Simulation summary

[HSE12s] Mg₈YZn₄ (I4/mmm, no. 139), Cd substitutional on Mg (Cd(Mg)) (14-fold site), 1 in 32: density of states within about 0.4 eV of the Fermi level = 0.307 states/eV per atom
[r2SCAN+SOC] Hf₆Ir₅Rh (P-1, no. 2), neutral Ir-site vacancy (V(Ir)) (next to 8 Hf, 4 Ir and 2 Rh), 24-atom cell: density of states within about 0.4 eV of the Fermi level = 0.489 states/eV per atom
[BLYP] BHf₅N₄ (I4/m, no. 87): density of states within about 0.4 eV of the Fermi level = 0.252 states/eV per atom
[SOGGA] AuIr₃Si₄Y₂ (C222, no. 21), As substitutional on Si (As(Si)) (site 2 of 3), 1 in 12: density of states within about 0.4 eV of the Fermi level = 0.510 states/eV per atom
[WC] B2 AlPd, Hf substitutional on Pd (Hf(Pd)), 12.5% Hf: density of states within about 0.4 eV of the Fermi level = 0.330 states/eV per atom
[HSE06 hybrid DFT] Ba₂MoNbO₆ (Fm-3m, no. 225): density of states within about 0.4 eV of the Fermi level = 0.011 states/eV per atom, largest spin moment on one atom = 1.846 μB
[MN15-L] Sn₃Te₃Y₁₀ (P-62m, no. 189), neutral native Te interstitial (Teᵢ), 32-atom cell: density of states within about 0.4 eV of the Fermi level = 0.755 states/eV per atom
[DFT (PBEsol)] Mg₁₅Si (P-6m2, no. 187), neutral N interstitial defect (Nᵢ), 48-atom cell: density of states within about 0.4 eV of the Fermi level = 0.396 states/eV per atom